- SiGe₇ (P4̄m2), uniaxial ε_[110] = -3%, ε_⊥ = 0: DFT (LDA) lowest q = 0 optical phonon frequency ν_opt (minus sign if imaginary) 65.09 cm^-1
- Cu₃V₂O₈ (P1̄): DFT-PBEsol (remark: doubtful: it relaxed to a cell whose proportions differ from the given one's by over 8%) lowest q = 0 optical phonon frequency ν_opt (minus sign if imaginary) 58.34 cm^-1
- InPt2Te3 (P-3m1): DFT (LDA) lowest q = 0 optical phonon frequency ν_opt (minus sign if imaginary) 63.11 cm^-1
- HfNi₄Cu (F4̄3m): MACE-MPA-0 (machine-learned potential) lowest q = 0 optical phonon frequency ν_opt (minus sign if imaginary) 103.6 cm^-1
- Pb₂MnO₃ (Immm): PET-OMat-S (machine-learned potential) (remark: not the ground state) lowest q = 0 optical phonon frequency ν_opt (minus sign if imaginary) -120.1 cm^-1
- AgAl₇ (Fm3̄m): PET-OMat-S (machine-learned potential) lowest q = 0 optical phonon frequency ν_opt (minus sign if imaginary) 74.09 cm^-1
- BaMnWO₆ (P312), uniaxial ε_[112̄0] = +2%, ε_⊥ = 0: DFT-r2SCAN lowest q = 0 optical phonon frequency ν_opt (minus sign if imaginary) 66.16 cm^-1
- Au₂HgSnSSe₃ (Cm): DFT-PBEsol lowest q = 0 optical phonon frequency ν_opt (minus sign if imaginary) -33.72 cm^-1
- ZrTi₃S₈ (R3̄m), under 6 GPa: DFT-PBEsol (remark: doubtful) lowest q = 0 optical phonon frequency ν_opt (minus sign if imaginary) 76.14 cm^-1
- cuprite (Cu₂O), under +4.5% shear between [110] and [001]: SOGGA lowest q = 0 optical phonon frequency ν_opt (minus sign if imaginary) 58.63 cm^-1
- B3As2Sb (Imm2), -1.2% biaxial strain in the (010) plane: DFT-r2SCAN lowest q = 0 optical phonon frequency ν_opt (minus sign if imaginary) 147.9 cm^-1, directionally averaged lattice thermal conductivity κ_L at 300 K 302.7 W m⁻¹ K⁻¹, average κ_L at 300 K (isotopically pure) 375.4 W m⁻¹ K⁻¹
- TiRh₂Al (Fm3̄m): MACE-MPA-0 (machine-learned potential) lowest q = 0 optical phonon frequency ν_opt (minus sign if imaginary) 167.6 cm^-1
- Cs₂SrS₂O₈ (R3̄m): DFT-r2SCAN lowest q = 0 optical phonon frequency ν_opt (minus sign if imaginary) -51.98 cm^-1, mean high-frequency relative permittivity 2.576, orientationally averaged refractive index in the long-wavelength limit 1.605, Δn (n_e − n_o) -0.011
- LiYTe₂ (P3̄m1): DFT-PBEsol lowest q = 0 optical phonon frequency ν_opt (minus sign if imaginary) 93.28 cm^-1, mean high-frequency relative permittivity 10.00, directionally averaged lattice thermal conductivity κ_L at 300 K 2.637 W m⁻¹ K⁻¹, κ_L perpendicular to c at 300 K 3.152 W m⁻¹ K⁻¹, c-axis phonon thermal conductivity κ_ph at T = 300 K 1.609 W m⁻¹ K⁻¹, average κ_L at 300 K (isotopically pure) 2.672 W m⁻¹ K⁻¹
- MgCoO₂ (P4/mmm): rigid-ion Morse (force field) (remark: not the ground state) lowest q = 0 optical phonon frequency ν_opt (minus sign if imaginary) 199.8 cm^-1
- HfZr4 (Immm), -2% biaxial strain in the (010) plane: DFT-PBEsol lowest q = 0 optical phonon frequency ν_opt (minus sign if imaginary) 69.48 cm^-1